[LAK on r2SCAN geometries] BAs (F-43m) with Te on 3.12% of the As sites (1.1×10²¹ cm⁻³), periodic array of neutral dopants, at the undoped r2SCAN lattice, no spin-orbit coupling (remark: not checked against measurements): free-electron-to-donor ratio n/N_D = 1
[rev-vdW-DF2] bilayer of HfSSe (S-Hf-Se from the bottom) on HfSSe (Se-Hf-S from the bottom) in AcB BcA stacking, sites lettered from the bottom, anions in capitals (remark: not checked against measurements; sensitive to the choice of valence shells): energy relative to AcB CaB stacking = 60.46 meV per unit cell, interlayer distance between facing atomic planes = 3.493 Å